crystal & symmetry & theory & zero-frequency electronic refractive index & high-frequency relative permittivity & index of refraction n for 589 nm light & Δn(λ → ∞) & 589 nm birefringence & E$_{onset}$ (direct absorption, α = 1/μm) [eV] \\
\hline
Ca3Th2PuN6 & C2/m & r2SCAN shifted to the HSE06 gap & 2.62 & 6.85 & 3.08 & 0.275 & 0.666 & 1.97 \\
monoclinic Rb$_3$TlNp$_2$Se$_6$ (rubidium thallium neptunium selenide) & C2/m & r2SCAN+rVV10 shifted to the HSE06 gap & 2.48 & 6.15 & 2.51 & 0.416 & 0.244 & 1.45 \\